the gas-phase reaction MoF6 + Si(NH2)4 → Mo(NH2)F5 + SiF(NH2)3 (second reactant: a molecular model of an amino group; surface modeled: silicon nitride) was studied in transition-state theory with Eckart tunneling on ωB97M-V//ωB97X-D3(BJ) (remark: not checked against measurements), where its log10 of the reaction probability per collision (100 °C, high-pressure limit) equals -8.4, its log10 of the reaction probability per collision (200 °C, high-pressure limit) equals -7.9, its log10 of the reaction probability per collision (300 °C, high-pressure limit) equals -7.6 and its log10 of the reaction probability per collision (400 °C, high-pressure limit) equals -7.4.
Within rev-vdW-DF2 on r²SCAN+rVV10 geometries, one Cr atom on free-standing pristine monolayer 1H-MoS2 (remark: the same calculation in r2SCAN+rVV10 missed its lab check) is found to have a binding energy (at its deepest site, against the free atom, positive if bound) of 1.38 eV and an energy relative to the free atom (at the transition state for passing through) of 0.78 eV.
the reaction 2 Ir(EtCp)(cod)(g) + 9 Al(CH3)3(g) → Ir2Al9(s) + 57/2 C2H4(g) + 9/2 H2(g) (cod: 1,5-cyclooctadiene) was studied in rev-vdW-DF2 (remark: this method missed its lab check, putting depositions too far uphill), where its electronic reaction energy equals 12.51 eV, its reaction free energy with each gas at 1 bar (200 °C) equals -2.59 eV, its reaction free energy with each gas at 1 bar (300 °C) equals -5.43 eV and its reaction free energy with each gas at 1 bar (400 °C) equals -8.22 eV.
The reaction [C2H3O2]* + Hf(OtBu)4 → OtBu* + [C2H3O2]Hf(OtBu)3 (Hf(OtBu)4 = tetrakis(tert-butoxo)hafnium) at a full inhibitor layer of acetic acid (bound by AcOH + NH2* → C2H3O2* + NH3; 4.3 per nm²), less one molecule per cell, on NH₂/NH-terminated amorphous Si₃N₄ (4.3 NH₂/nm², 4.3 NH/nm²) (1.16 nm² cell, gas at 10 Pa) was studied in transition-state theory on rev-vdW-DF2//r²SCAN+rVV10 (remark: not checked against measurements; an unconfirmed saddle; crowded by its periodic images; its edge-sharing tetrahedra may be unusually reactive; one patch of a glass that a learned potential made; the slab has a lower form; with estimated vibrations), where its log10 of the rate constant of the reaction from the adsorbed state in s⁻¹ (250 °C) equals -18.5.
Within HISS + transition-state theory with a kT/h prefactor, a Si dangling bond backed by two Si and one O near the SiO₂/Si₀.₇₅Ge₀.₂₅(001) interface, with the Si₀.₇₅Ge₀.₂₅ strained to Si (0.7 Å into the Si0.75Ge0.25 from interface 2, total charge -1, reaction: Si-H + H in a bond of the channel → bare Si + H2) (remark: one path at one site in one model; the bonds that change differ from those named; the products have a lower arrangement; the same calculation in HSE06 missed its lab check) is found to have a log10 of the zero-point-corrected reverse rate per second (at 125 °C) of 10.9 and a log10 of the zero-point-corrected reverse rate per second (at 400 °C) of 12.0.
Within r²SCAN+rVV10 + SOC, P on Se's site in free-standing monolayer 1T-ZrSe2 (remark: depends on the cell's size; such values missed their lab check) is found to have a transition level above valence band (+2/+1) of -0.51 eV, a transition level below conduction band (+2/+1) of 1.20 eV and a transition level relative to the vacuum level (+2/+1) of -6.35 eV.
Within r²SCAN ΔSCF, an O atom (of a hydroxyl; neighbours Ga at 1.81 Å (which has 4 O), Zn at 1.96 Å (4 O); H at 1.034 Å; 1.03 Å from the defect) at interstitial H (charge +1; as a hydroxyl; nearest metals Ga at 2.2 Å, Zn at 2.3 Å, Zn at 2.4 Å, In at 3.1 Å and Ga at 3.1 Å) in low-density amorphous InGaZnO₄ (4.75 g/cm³) (remark: a learned potential made the glass; includes a lasting rearrangement of the glass; without the cell's charged background, about 0.2 eV higher per unit of positive charge) is found to have a core-level O 1s binding-energy shift (relative to its element's mean in the defect-free film) of 1.41 eV.
Within DFT-r2SCAN, MgO (space group Fm-3m) (in tension along [110], other stresses relaxed) is found to have a true tensile stress (at 15% tensile strain) of 30.3 GPa.
a bilayer van der Waals heterostructure of HfSe₂ on ZrSe₂ in the antiparallel AbC AcB configuration (sites lettered from the bottom, anions in capitals, strained to a common lattice) was studied in DFT (LDA) (remark: not checked against measurements), where its valence band maximum relative to the vacuum above equals -5.466 eV and its conduction band minimum relative to the vacuum above equals -5.292 eV.
the gas-phase dissociative electron attachment e⁻ + Ru(allyl)(CO) → Ru(CO)⁻ + allyl was studied in B2GP-PLYP-D3(BJ)//ωB97X-D3(BJ) (remark: not checked against measurements; spin-contaminated), where its thermochemical threshold energy at 0 K equals 1.94 eV.
an epitaxial Pd film lattice-matched in plane to bare Ti-terminated TiN(111) was studied in r²SCAN+rVV10 (remark: this method missed its lab check on wetting; the slab's magnetism may be an artefact), where its binding energy per atom of the first monolayer against free atoms (positive if bound) equals 5.53 eV.
Os₄Al₁₃ (space group No. 12) (r2SCAN structure, axes b < c < a) was studied in PBEsol + Boltzmann transport with a constant relaxation time (remark: the same calculation in r2SCAN missed its lab check on Hall coefficients for a constant mean free path; so anisotropic that a polycrystal's value can lie far from the mean), where its ordinary weak-field Hall coefficient at 295 K (negative if electron-like) (averaged over directions) equals 8.45 ×10⁻¹⁰ m³/C.
Substitutional Pt on the Ga site (Pt_Ga) in alpha-GaN (charge 0, spin 3/2, about C3v symmetry, nucleus: Ga with 4 N at 1.93 to 1.95 Å, 3.2 Å from the atom with the most spin, mean of 3 alike) was studied in DFT-HSE06 (remark: the sign means little, as η is near 1), where its quadrupole coupling eQVzz/h of ⁶⁹Ga equals 4.71 MHz and its field-gradient asymmetry η equals 0.97.
the B–Si pair (neutral atoms, isolated) (lowest electronic state found, spin-unrestricted) was studied in scalar-relativistic r²SCAN, where its expectation value of S² (0.07 Å apart) equals 0.75, its expectation value of S² (0.1 Å apart) equals 0.75, its expectation value of S² (0.125 Å apart) equals 0.75, its expectation value of S² (0.15 Å apart) equals 0.75, its expectation value of S² (0.2 Å apart) equals 0.75 and its expectation value of S² (0.25 Å apart) equals 0.77.
Within ωB97X-D3(BJ), gaseous YCp3⁻ (doublet, anion of: tris(cyclopentadienyl)yttrium) (remark: more diffuse functions might bind the anion more) is found to have a zero-point energy of 6.824 eV.
A F interstitial defect (Fᵢ) in Al₃Sc (space group No. 221) (under 1 bar each of HF and H2, if no compound forms) was studied in RPBE on rescaled r²SCAN geometries (remark: not checked against measurements), where its log10 of the solubility in F atoms per host atom (100 °C) equals -18.1, its log10 of the solubility in F atoms per host atom (400 °C) equals -11.8 and its log10 of the solubility in F atoms per host atom (800 °C) equals -8.7.
H₂O on the bare silver (111) surface (coverage 0.87 per nm², intact) was studied in r²SCAN+rVV10 (remark: this method missed its lab check), where its adsorption energy (negative if bound) equals -0.35 eV.
Within r²SCAN+rVV10, the reaction O-H* + MoO2Cl2 → O-MoO2Cl* + HCl at a full inhibitor layer of butylphosphonic acid (bound by BuPO3H2 + OH* → PC4H10O3* + H2O; 3.4 per nm²) on amorphous TiO₂ with 4.1×10¹⁴ OH/cm² (1.46 nm² cell) (remark: an unconfirmed saddle; one patch of a glass that a learned potential made) is found to have a Bader charge of the reacting H atom at the transition state of 0.45 e, a Bader charge of the reacting Mo atom at the transition state of 2.60 e and a Bader charge of the reacting Cl atom at the transition state of -0.48 e.
Within HISS, interstitial O near the interface of SiO2 on Si3N4 (3.2 Å into the amorphous Si3N4 from interface 1, bonded to 2 Si at charge 0, bonded to 2 Si at charge -2) (remark: one site in one model; shallow levels aren't counted; probably a metastable form) is found to have a stable charge with the Fermi level at the CBM of amorphous Si3N4 of -2 e.
the gas-phase ion-pair formation e⁻ + SiCl2(NEtMe) → SiCl(NEtMe)⁺ + Cl⁻ + e⁻ was studied in CCSD(T)//ωB97X-D3(BJ) (remark: not checked against measurements), where its thermochemical threshold energy at 0 K equals 7.56 eV.
Within DFT-PBEsol, the Σ51 (117)[1-10] symmetric tilt grain boundary in CsCl-type RhAl (remark: not checked against measurements) is found to have a work of separation of 3.91 J/m².
The reaction O-H* + HfI4 → O-HfI3* + HI at a full inhibitor layer of acetylacetone (enol) (bound by Hacac + OH* → C5H7O2* + H2O; 3.3 per nm²), less one molecule per cell, on amorphous HfO2 with 6.7 OH per nm² (1.19 nm² cell) was studied in optB88-vdW//r²SCAN+rVV10 (remark: not checked against measurements; one patch of a glass that a learned potential made), where its reaction energy (from the separated reactants to the adsorbed products) equals -1.65 eV.
three-step thermal ALD of Mo on the Mo(110) surface with sequential Mo(CH₂CHCHCH₂)₃, HI and H₂ exposures (doses: 10 Pa for 2 s then 100 Pa for 10 s then 100 Pa for 10 s, with 5 s purges) was studied in a mean-field microkinetic model on r²SCAN+rVV10//rev-vdW-DF2 (worse than guessing on published processes) (remark: this model missed its lab check; the precursor already loosens a ligand as it lands; the model has no sink for the precursor's carbon, so any that stays limits growth; no growth of Mo, with solid MoC favoured; that may be false, as this functional puts deposition too far uphill; not yet steady), where its net Mo growth per cycle (100 °C) equals 0.00 atoms/nm².
Within HISS, a Si dangling bond backed by two O and one Si near the SiO₂/Si(110) interface (1.4 Å into the amorphous SiO2 from interface 1, total charge 0, reaction: Si• + HF → Si-F + H) (remark: one path at one site in one model; the released atom ends up bonded, not free; more than one step, with one saddle converged; not checked against measurements) is found to have an energy of the transition state relative to the neutral dangling bond alone and HF in the gas of 0.31 eV.